Computed values

Formula	Symmetry	System	Method	Remark	net spin magnetisation per cell [μ_B]	Maximum spin magnetic moment on a single atom [μ_B]
ordered Sc0.25Al0.75N	Amm2	C at the N position (next to 4 Al), 1 out of 32	GAM	-	1	0.339
ordered WS1.5Te0.5	-	vanadium at the W position (next to 5 S and 1 Te) in a sheet, 1 out of 12	r2SCAN+D3(BJ)	-	1	0.630
Al2NP	Cm	Ge substituting for P (site 1 of 2), 1 in 8	r2SCAN+rVV10	doubtful	0.333	0.069
TiCoPtAl	R3m	Sc at the Ti position, 1 out of 8	SOGGA11	doubtful: the moment doesn't fit the electron count, so bands are partly filled on this k-mesh	0.556	1.237
Ruddlesden-Popper Sr3Fe2O6	I4/mmm	Cd substituting for Fe, 1 in 8	HSE	not the ground state	34	3.985
SrCaSb	I4/mmm	Sn at the Sb position, 1 out of 10	r2SCAN+rVV10	-	1	0.030
SO3	P2_1/c	Sb at the S position, dopant: Sb, 25%	r2SCAN-L	-	1	0.654
ordered W0.25Mo0.75Se0.75Te1.25	P1	Br at the Te position (site 2 of 5), 1 out of 10	r²SCAN	-	1	0.331
M-YTaO4	C2/c	Pd at the Ta position, 1 out of 4	optB86b-vdW+U	-	1	0.285
Y2Sc4InN7	C2/m	neutral Sc vacancy (site 1 of 2), 42-site supercell	AM05	-	0.976	0.082
α-GeTe	R3m	Fe substituting for Ge, 6.25% Fe	r2SCANh	-	4	3.459
RaHN	I4mm	neutral Ra vacancy, 24-site supercell	r²SCAN	-	1.999	0.263
LaYO3	P-6m2	neutral La vacancy, 30-site supercell	r²SCAN	-	3	0.260
Ga7P4Sb3	Cm	neutral Sb vacancy (site 2 of 3), 42-atom cell	GGA-PBEsol	doubtful	0.238	0.021
ordered PbSe0.5Te0.5	R3m	Sb at the Se position, 1 out of 7	HSE	doubtful	0.500	0.127
Ta2Co6B	Fm-3m	C substituting for B, 1 in 4	HSE	-	13.22	1.038